First-principles data

Within r2SCAN+U+rVV10, CuMoTeO6 [P21212] is found to have a net magnetization of 0.11 Bohr magnetons per atom.
CrMn2 [P-3m1] was studied in DFT-r2SCAN, where its net magnetization equals 0.00 Bohr magnetons per atom.